Computed values

Formula; Symmetry; System; Method; Result
GaAl3P4; No. 215; substitutional Ce on the Al site, ordered alloy; HSE06; "shortest Ce–P separation, defect charge +1 2.64 Å; off-center distance of the Ce dopant, charge state +1 0.18 Å; shortest Ce–P separation, defect charge 0 2.72 Å; off-center distance of the Ce dopant, charge state 0 0.07 Å"
InAl3P4; No. 215; substitutional Ce on the Al site, ordered alloy; HSE06; "shortest Ce–P separation, defect charge 0 2.75 Å; off-center distance of the Ce dopant, charge state 0 0.06 Å"